NiSiO3 [R-3], -2.25% uniaxial strain along [0001] by DD-RSH-CAM → magnetization M 0.40 μB per atom
NiCuZnAl [P4mm] by r2SCAN → intrinsic resistivity at 300 K 5.9 μΩ·cm
BaFGe [R3̄m, #166] by LDA → enthalpy of formation -2.45 eV atom⁻¹
AlAsGa₂Sb₂ [P3m1, #156] by PBEsol → density of electronic states g(E) within roughly 0.2 eV on either side of the Fermi level 0.038 states/eV per atom
K2RuO2F [P-3m1] by PBEsol → density of electronic states g(E) within roughly 0.2 eV on either side of the Fermi level 0.582 states/eV per atom, spin polarization near the Fermi level -30.33 %, Voigt–Reuss–Hill shear modulus 45.69 GPa, Young's modulus (Voigt–Reuss–Hill average) 118.0 GPa, C11 171.0 GPa, C12 74.21 GPa
InGaAl3P5 [Imm2], +1% biaxial strain in the (001) plane by r2SCAN+D3(BJ)-ATM (remark: without LO-TO splitting) → highest phonon wavenumber at q = 0 (without LO–TO splitting) 467 cm⁻¹
Ga₂I₄Se [I4/mmm, #139] by optB88-vdW → V/N 38.0 A^3/atom
As₂Ge₂Te₅ [P3̄m1, #164] by HSE06 → computed smallest valence-to-conduction band gap at the same k-point 0.601 eV